Simulation summary

Cs2HfCl6 (P-3m1) by r2SCAN+rVV10 → formation energy -2.41 eV atom⁻¹
tetragonal SiS2 (I-42d) by PBEsol → ρ 2.35 g cm⁻³ [experimental value: SiS2 (orthorhombic, Ibam): density 2.02 g/cm³]
orthorhombic SrCaInN (Cmcm) by PBEsol → formation energy -0.69 eV atom⁻¹
triclinic LiZnI5 (P1) by r2SCAN, of the electrons alone → real part of the refractive index 2.080